Computed values

## polar orthorhombic (Pca21) HfO2 with uncompensated vacancies on 3.12% of the O sites, clamped to the polar phase's (111) plane at 0% biaxial strain, in its own lowest orientation, Hf32O62 cell
DFT (LDA) results
remark: not checked against measurements
min(a_pc, b_pc, c_pc): 4.974 angstrom
second-longest pseudocubic lattice parameter: 4.976 angstrom
longest pseudocubic lattice parameter: 5.181 angstrom

## antipolar orthorhombic (Pbca) ZrO2 with Al on 12.5% of the cation sites and compensating vacancies on 3.12% of the O sites, clamped to the polar phase's (001) plane at -2% biaxial strain, in its own lowest orientation, one quasi-random Zr28Al4O62 cell
DFT (LDA) results
remark: not checked against measurements
min(a_pc, b_pc, c_pc): 4.884 angstrom
second-longest pseudocubic lattice parameter: 5.066 angstrom
longest pseudocubic lattice parameter: 5.148 angstrom

## (Sc, W) co-doped monoclinic Hf0.5Zr0.5O2 (P21/c) with 12.5% Sc and 6.25% W on the cation sites, zero stress, one Hf13Zr13Sc4W2O64 special quasirandom structure (SQS)
hybrid DFT (HSE06) results
remark: not checked against measurements
min(a_pc, b_pc, c_pc): 5.120 angstrom
second-longest pseudocubic lattice parameter: 5.164 angstrom
longest pseudocubic lattice parameter: 5.297 angstrom

## non-polar Pbcn phase of HfO2 with 6.25% of the cations replaced by Sn, 0% biaxial strain relative to the polar phase's (001) plane, lowest-energy orientation for this phase, one Hf30Sn2O64 SQS cell
DFT (PBEsol) results
remark: not checked against measurements
min(a_pc, b_pc, c_pc): 5.017 angstrom
second-longest pseudocubic lattice parameter: 5.234 angstrom
longest pseudocubic lattice parameter: 5.614 angstrom

## yttrium and vanadium co-doped HfO2, antipolar orthorhombic phase (Pbca), at 6.25% and 6.25% of cation sites, respectively, zero stress, one Hf28Y2V2O64 special quasirandom structure (SQS)
r²SCAN+rVV10 results
remark: not checked against measurements
min(a_pc, b_pc, c_pc): 4.987 angstrom
second-longest pseudocubic lattice parameter: 5.049 angstrom
longest pseudocubic lattice parameter: 5.211 angstrom

## antipolar orthorhombic (Pbca) ZrO2 with Se on 1.56% of the anion sites, stress-free, Zr32O63Se cell
DFT (PBEsol) results
remark: not checked against measurements
min(a_pc, b_pc, c_pc): 5.046 angstrom
second-longest pseudocubic lattice parameter: 5.085 angstrom
longest pseudocubic lattice parameter: 5.271 angstrom

## antipolar orthorhombic (Pbca) ZrO2 with N on 1.56% of the anion sites and F on 1.56% of the anion sites, stress-free, Zr32O62NF cell
DFT (r2SCAN) results
remark: not checked against measurements
min(a_pc, b_pc, c_pc): 5.051 angstrom
second-longest pseudocubic lattice parameter: 5.107 angstrom
longest pseudocubic lattice parameter: 5.270 angstrom

## monoclinic (P21/c) Hf0.5Zr0.5O2 with N on 3.12% of the anion sites and compensating vacancies on 1.56% of the O sites, clamped to the polar phase's (111) plane at -2% biaxial strain, in its own lowest orientation, one quasi-random Hf16Zr16O61N2 cell
DFT (r2SCAN) results
remark: not checked against measurements; the monoclinic phase is strongly distorted
min(a_pc, b_pc, c_pc): 5.065 angstrom
second-longest pseudocubic lattice parameter: 5.172 angstrom
longest pseudocubic lattice parameter: 5.367 angstrom